DFT results

low-density amorphous InGaZnO4 (4.75 g/cm³), O atom (neighbours Ga at 1.81 Å (which has 3 O), Zn at 1.94 Å (4 O), In at 2.13 Å (5 O); 3.21 Å from the defect) at an O vacancy holding two H (charge +1; as H2; the missing O was bonded to 2 In, 1 Ga and 1 Zn; nearest metals Zn at 2.2 Å, Ga at 2.3 Å, In at 2.6 Å, In at 2.6 Å and Ga at 3.2 Å) by LAK on r²SCAN geometries (remark: not checked against measurements; a learned potential made the glass; this form is never the stable one in HSE06) → isotropic ¹⁷O hyperfine coupling -30.6 MHz, principal ¹⁷O hyperfine value (smallest in size) -21.7 MHz, principal ¹⁷O hyperfine value (middle in size) -22.0 MHz, principal ¹⁷O hyperfine value (largest in size) -48.2 MHz
a-InGaZnO (In:Ga:Zn = 1:3:2), O atom (neighbours Ga at 1.90 Å (which has 3 O), Ga at 1.91 Å (4 O), Ga at 1.97 Å (4 O); 2.18 Å from the defect) at an O vacancy (charge +1; the missing O was bonded to 3 Ga; nearest metals Ga at 1.9 Å, Ga at 1.9 Å, Ga at 2.1 Å, Ga at 3.5 Å and Ga at 3.6 Å) by LAK on r²SCAN geometries (remark: not checked against measurements; a learned potential made the glass; this form is never the stable one in HSE06) → isotropic ¹⁷O hyperfine coupling -89.0 MHz, principal ¹⁷O hyperfine value (smallest in size) -80.0 MHz, principal ¹⁷O hyperfine value (middle in size) -80.0 MHz, principal ¹⁷O hyperfine value (largest in size) -107 MHz